Calculated properties

With ωB97M-V//PBE0-D3(BJ), we obtain for gaseous Mn(thd)2 (thd: 2,2,6,6-tetramethyl-3,5-heptanedionato) an energy of the quartet relative to the sextet of 95.5 kJ/mol.
Calculations on gaseous Fe(OAc)3 with ωB97M-V//PBE0-D3(BJ) yield an energy of the quartet relative to the sextet of 76.5 kJ/mol and an energy of the doublet relative to the sextet of 58.1 kJ/mol.
With r²SCAN-D4//PBE0-D3(BJ), we obtain for gaseous Fe(dmae)3 (dmae: 2-dimethylaminoethoxo) an energy of the quartet relative to the sextet of 46.2 kJ/mol.
With ωB97M(2)//PBE0-D3(BJ), we obtain for gaseous Mn(tfac)2 (tfac: trifluoroacetylacetonato) an energy of the quartet relative to the sextet of 70.8 kJ/mol.
Calculations on gaseous WF with r²SCAN-D4//PBE0-D3(BJ) yield an energy of the quartet relative to the sextet of 56.4 kJ/mol.
Calculations on gaseous Mn(dmamp)2 (dmamp: 1-dimethylamino-2-methyl-2-propoxo) with r²SCAN-D4//PBE0-D3(BJ) yield an energy of the quartet relative to the sextet of 33.9 kJ/mol.
Calculations on gaseous Fe(dmamp)3 (dmamp: 1-dimethylamino-2-methyl-2-propoxo) with PBE0-D3(BJ) yield an energy of the quartet relative to the sextet of 61.0 kJ/mol.